Simulation summary

AlGa$_5$As$_6$ in R3, O$_\text{As}$ center (site 4 of 4), 1-in-12 replacement by GGA-PBEsol -> unit-cell edge length a 6.882 Å, lattice parameter c 19.35 Å, average of the 4 shortest interatomic distances from the doping site 2.204 Å, relative variation of the volume per atom -3.530 %
Sn2S3Te in Ima2 by GGA-PBE -> unit-cell edge length a 7.887 Å, cell parameter along the b axis 10.78 Å, lattice parameter c 7.574 Å